With r2SCAN meta-GGA, we obtain for monoclinic Li6Bi2O7 (P2_1/c, #14) an elongation of the equilibrium crystal shape of 1.08, a particle flatness (Wulff model) of 1.032, an area fraction of the dominant facet family in the Wulff shape of 53 %, a ⟨γ⟩_Wulff of 0.41 J m⁻², an E_form (5 nm NP) of -1.643 eV atom⁻¹ and a Wadell sphericity of the Wulff polyhedron of 0.86.
With r²SCAN+rVV10, we obtain for orthorhombic CuPtAsSe2 (Cmc2_1, #36) an elongation of the equilibrium crystal shape of 1.1, a particle flatness (Wulff model) of 1.41, an area fraction of the dominant facet family in the Wulff shape of 32 %, a ⟨γ⟩_Wulff of 0.84 J m⁻², an E_form (5 nm NP) of -0.272 eV atom⁻¹ and a Wadell sphericity of the Wulff polyhedron of 0.90.